According to PBE, Zr$_4$TiPb$_3$ (No. 63) has a theoretical density of 9.22 g cm⁻³, an energy of cohesion of 5.04 eV/atom and a N(E$_F$) of 0.78 per eV per atom.